| Compound | Symmetry | System | Theory | Result |
|---|---|---|---|---|
| orthorhombic iron disilicide | Cmce, #64 | Ag substitutional on Fe (AgFe) (site 2 of 2), 1 out of 8 | r²SCAN | length of lattice vector a 10.07 Å; b lattice parameter 7.806 Å; c-axis lattice parameter 7.880 Å; average of the 8 shortest interatomic distances from the doping site 2.575 Å; per-atom volume change ΔV/V$_{0}$ 5.555 % |
| monoclinic Cu1 Hf6 Pd1 | C2/m, #12 | - | r²SCAN | length of lattice vector a 6.318 Å; b lattice parameter 6.317 Å; c-axis lattice parameter 8.522 Å |
| YZn3N3 | P63/mmc | - | HSE | length of lattice vector a 3.402 Å; c-axis lattice parameter 17.26 Å |
| tetragonal Pt1 Ru1 | P4/nmm, #129 | Zn substitutional on Pt (ZnPt), 1 out of 16 | r²SCAN | length of lattice vector a 2.711 Å; c-axis lattice parameter 7.808 Å; average of the 12 shortest interatomic distances from the doping site 2.762 Å; per-atom volume change ΔV/V$_{0}$ -0.271 % |
| orthorhombic N2 Sc1 Y1 | Pmmm, #47 | - | r²SCAN | length of lattice vector a 3.318 Å; b lattice parameter 4.733 Å; c-axis lattice parameter 10.00 Å; theoretical density 5.134 g cm⁻³; mean nearest-neighbour distance 2.315 Å; avg. distance from Sc to its 6 NNs 2.318 Å |
| strontium peroxide | - | (100)-oriented film, approximately 10 Å thick | GGA-PBEsol | length of lattice vector a 4.859 Å; b lattice parameter 8.150 Å; mean nearest-neighbour distance 1.806 Å; thickness excluding van der Waals radii 9.010 Å |
| 15R-ZnS | R3m | Sb substituting for Zn (site 2 of 5), 5% Sb | r²SCAN | length of lattice vector a 3.820 Å; c-axis lattice parameter 47.66 Å; average of the 4 shortest interatomic distances from the doping site 2.694 Å; per-atom volume change ΔV/V$_{0}$ 2.521 % |
| ilmenite-type magnesium metagermanate | R$\bar{3}$, #148 | P substitutional on Ge (PGe), 1 out of 14 | r²SCAN | length of lattice vector a 4.948 Å; c-axis lattice parameter 13.76 Å; average of the 6 shortest interatomic distances from the doping site 1.743 Å; per-atom volume change ΔV/V$_{0}$ 0.325 % |
| tetragonal Ir2 La1 Ti2 | I4/mmm, #139 | - | r²SCAN | length of lattice vector a 4.300 Å; c-axis lattice parameter 10.84 Å |
| LaPtGa2 | - | (001) film, about 9 Å thick (on the ordered crystal's own axes) | GGA-PBEsol | length of lattice vector a 4.330 Å; b lattice parameter 17.92 Å; mean nearest-neighbour distance 2.645 Å; thickness excluding van der Waals radii 6.624 Å |
| monoclinic Au1 Mg3 Zn8 | Cm, #8 | - | r²SCAN | length of lattice vector a 8.833 Å; b lattice parameter 5.100 Å; c-axis lattice parameter 8.821 Å |
| Ta2WVS8 | P-6m2 | Br substituting for S (site 4 of 4), 1 in 24 | r2SCAN+D3(BJ) | length of lattice vector a 3.257 Å; c-axis lattice parameter 24.27 Å; average of the 3 shortest interatomic distances from the doping site 2.626 Å; per-atom volume change ΔV/V$_{0}$ -0.368 % |
| rhombohedral Ni2 Pd1 Pt1 | R$\bar{3}$m, #166 | - | r²SCAN | length of lattice vector a 2.666 Å; c-axis lattice parameter 51.35 Å; theoretical density 13.20 g cm⁻³; mean nearest-neighbour distance 2.540 Å; minimum nearest-neighbour distance 2.455 Å |
| monoclinic Ge4 Sn3 | C2/m, #12 | - | r²SCAN | length of lattice vector a 14.21 Å; b lattice parameter 4.288 Å; c-axis lattice parameter 12.88 Å; theoretical density 5.501 g cm⁻³; mean nearest-neighbour distance 2.576 Å; ∠(a, c) of the conventional cell 95.85 ° |
| Hf2Zr2MoC5 | R3m | - | r²SCAN | length of lattice vector a 3.257 Å; c-axis lattice parameter 39.88 Å |
| hexagonal Cr1 Mo2 N4 W1 | P$\bar{6}$m2, #187 | - | r²SCAN | length of lattice vector a 2.807 Å; c-axis lattice parameter 11.20 Å |
| AgCuZnGeTe4 | I-4 | Au substituting for Ag, 1 in 4 | r²SCAN | length of lattice vector a 6.129 Å; c-axis lattice parameter 12.27 Å; average of the 4 shortest interatomic distances from the doping site 2.710 Å; per-atom volume change ΔV/V$_{0}$ -0.231 % |
| gamma-magnesium orthogermanate | - | Si substitutional on O (SiO), 1 out of 32 | HSE | length of lattice vector a 8.356 Å; average distance from the dopant atom to the nearest neighboring atom 2.163 Å; per-atom volume change ΔV/V$_{0}$ 3.948 % |
| trigonal Se6 Sn2 Zr1 | P$\bar{3}$m1, #164 | - | r2SCAN+D3(BJ) | length of lattice vector a 3.814 Å; c-axis lattice parameter 18.65 Å |
| triclinic As3 In6 N1 P2 | P1, #1 | Se substitutional on As (SeAs) (site 1 of 3), 1 out of 12 | r²SCAN | length of lattice vector a 4.144 Å; b lattice parameter 7.189 Å; c-axis lattice parameter 10.96 Å; average of the 4 shortest interatomic distances from the doping site 2.707 Å; per-atom volume change ΔV/V$_{0}$ 0.362 % |
| PtPd3In4 | R3 | Cu substituting for Pd, 1 in 12 | r²SCAN | length of lattice vector a 7.403 Å; c-axis lattice parameter 9.022 Å; average of the 13 shortest interatomic distances from the doping site 2.979 Å; per-atom volume change ΔV/V$_{0}$ -0.229 % |
| LiF2H | R-3m | O substituting for F, 1 in 16 | r²SCAN | length of lattice vector a 2.933 Å; c-axis lattice parameter 13.24 Å; average distance from the dopant atom to the nearest neighboring atom 1.041 Å; per-atom volume change ΔV/V$_{0}$ 0.510 % |
| tetragonal Al4 Cu2 Fe1 | I4/mmm, #139 | - | r²SCAN | length of lattice vector a 4.056 Å; c-axis lattice parameter 11.67 Å; theoretical density 5.032 g cm⁻³; mean nearest-neighbour distance 2.444 Å; minimum nearest-neighbour distance 2.419 Å |
| hexagonal N1 S1 Sc2 | P6$_{3}$/mmc, #194 | - | r²SCAN | length of lattice vector a 3.361 Å; c-axis lattice parameter 11.73 Å |
| rhombohedral Ga4 Pt1 Ru3 | R$\bar{3}$m, #166 | Si substitutional on Ga (SiGa) (14-fold site), 1 out of 16 | r²SCAN | length of lattice vector a 4.248 Å; c-axis lattice parameter 20.90 Å; average of the 14 shortest interatomic distances from the doping site 2.750 Å; per-atom volume change ΔV/V$_{0}$ -0.503 % |
| monoclinic Br4 Ca1 Rb2 | C2/m, #12 | Te substitutional on Br (TeBr) (next to 2 Ca), 1 out of 20 | HSE | length of lattice vector a 14.57 Å; b lattice parameter 4.433 Å; c-axis lattice parameter 9.207 Å; average of the 2 shortest interatomic distances from the doping site 3.144 Å; per-atom volume change ΔV/V$_{0}$ 2.152 % |
| tetragonal Al1 Cu2 Se4 Tl1 | I$\bar{4}$, #82 | Zn substitutional on Al (ZnAl), 1 out of 4 | r²SCAN | length of lattice vector a 5.717 Å; c-axis lattice parameter 11.53 Å; average of the 4 shortest interatomic distances from the doping site 2.457 Å; per-atom volume change ΔV/V$_{0}$ -0.240 % |
| GeSb2Te4 | R3m | Ru substituting for Ge, 1 in 4 | r2SCAN+rVV10 | length of lattice vector a 4.167 Å; average of the 3 shortest interatomic distances from the doping site 2.720 Å; per-atom volume change ΔV/V$_{0}$ -2.844 % |
| Cd3HgTe4 | I-42m | Bi substituting for Te, 1 in 16 | r²SCAN | length of lattice vector a 6.526 Å; c-axis lattice parameter 13.30 Å; average of the 4 shortest interatomic distances from the doping site 2.855 Å; per-atom volume change ΔV/V$_{0}$ 0.287 % |
| triclinic ordered InGa$_{0.5}$Al$_{0.5}$O$_{3}$ | P1, #1 | - | r²SCAN | length of lattice vector a 3.196 Å; b lattice parameter 5.949 Å; c-axis lattice parameter 6.362 Å |
| Co2HfSi2 | I4/mmm | Zr substituting for Hf, 1 in 5 | r²SCAN | length of lattice vector a 3.703 Å; c-axis lattice parameter 9.562 Å; average of the 16 shortest interatomic distances from the doping site 2.948 Å; per-atom volume change ΔV/V$_{0}$ 0.326 % |
| Ba2Au4Zn3Ga | P-4m2 | - | r²SCAN | length of lattice vector a 4.747 Å; c-axis lattice parameter 10.08 Å |